crystal	space group	theory	result	measured
AgTe2	P-42_1m	DFT-r2SCAN	volumetric mass density 6.76 g/cc; E_compound − E_competing phases 66 meV/atom; atomization energy per atom 2.45 eV atom⁻¹; total DOS at the Fermi energy 0.34 per eV per atom	-
K2CoI4	P21	r²SCAN+U+rVV10	volumetric mass density 3.84 g/cc; E_compound − E_competing phases -10 meV/atom	-
LuCuS2	R-3m	r²SCAN+rVV10	volumetric mass density 6.99 g/cc; E_compound − E_competing phases 146 meV/atom; atomization energy per atom 5.14 eV atom⁻¹	-
Ba2EuNiTa2O9	I4/mmm	r²SCAN+U	volumetric mass density 8.27 g/cc; E_compound − E_competing phases 44 meV/atom; total DOS at the Fermi energy 0.33 per eV per atom	-
RbSr2ReO6	P-1	DFT-r2SCAN	volumetric mass density 5.90 g/cc; atomization energy per atom 5.34 eV atom⁻¹	-
LiMn2O2F3	Cmcm	r²SCAN+U	volumetric mass density 3.65 g/cc; E_compound − E_competing phases 36 meV/atom	-
Ra2LuNbO6	Fm-3m	DFT-r2SCAN	volumetric mass density 8.92 g/cc; E_compound − E_competing phases -83 meV/atom; atomization energy per atom 6.41 eV atom⁻¹	-
CuS2	P-3	DFT-r2SCAN	volumetric mass density 3.27 g/cc; E_compound − E_competing phases 112 meV/atom; atomization energy per atom 3.35 eV atom⁻¹; total DOS at the Fermi energy 0.66 per eV per atom	CuS2 (pyrite type, Pa-3): density = 4.24 g/cm³
Lu3Pd3Tl2Ga	Amm2	DFT-r2SCAN	volumetric mass density 11.98 g/cc; E_compound − E_competing phases 4 meV/atom; atomization energy per atom 4.34 eV atom⁻¹; total DOS at the Fermi energy 0.63 per eV per atom	-
ZnMn2Cl6	P4_2/mnm	r²SCAN+U	volumetric mass density 3.21 g/cc; E_compound − E_competing phases 43 meV/atom	-
Au2AsS2	C2/m	r²SCAN+rVV10	volumetric mass density 7.74 g/cc; E_compound − E_competing phases 21 meV/atom; atomization energy per atom 3.46 eV atom⁻¹	-
Cs2KOsO6	Cmcm	DFT-r2SCAN	volumetric mass density 5.25 g/cc; E_compound − E_competing phases 31 meV/atom; atomization energy per atom 4.18 eV atom⁻¹	-